First-principles data

r2SCAN+rVV10 predicts that cubic Cu₃Au(111)/trigonal Ti₆O(0001) has an ideal work of separation of 4.01 J/m^2, a shortest interfacial contact distance of 2.51 Å and a work function difference (Cu₃Au minus Ti₆O) of 0.47 eV.
r2SCAN+rVV10 gives X₁-La₂SiO₅(100)/triclinic Bi₄O₇(010) an ideal work of separation of 1.02 J/m^2, a shortest interfacial contact distance of 2.08 Å and a dipole potential step across the interface of 0.63 eV.